Simulation summary

crystal	system	functional	mean r(Si–I) [Å]	shortest intermolecular d(I···I) [Å]
SiI4(s)	molecular crystal, space group Pa-3, 8 formula units per primitive cell	rev-vdW-DF2	2.464	4.10